Calculated properties

| Crystal | Method | Remark | Result |
|---|---|---|---|
| Ru_S in free-standing monolayer 2H-WS2 | rev-vdW-DF2 | a lower bound, as the guest's own compounds aren't counted; not checked against measurements | formation energy when neutral (W-rich, with Ru from hcp Ru) 3.88 eV; formation energy when neutral (S-rich, with Ru from hcp Ru) 5.12 eV |
| Ti on W's site beside a vacancy of Se in free-standing monolayer 2H-WSe2 | HSE06 | a lower bound, as the guest's own compounds aren't counted; not checked against measurements | formation energy when neutral (W-rich, with Ti from hcp Ti) 1.13 eV; formation energy when neutral (Se-rich, with Ti from hcp Ti) 0.16 eV |
| As on Te's site in free-standing monolayer 2H-MoTe2 | r²SCAN+rVV10 | a lower bound, as the guest's own compounds aren't counted; not checked against measurements | formation energy when neutral (Mo-rich, with As from solid As) 0.59 eV; formation energy when neutral (Te-rich, with As from solid As) 0.92 eV |
| O adatom on free-standing monolayer 2H-MoSe2 | HSE06 | the same atoms are lower as another defect; not checked against measurements | formation energy when neutral (from O2 gas) 0.54 eV |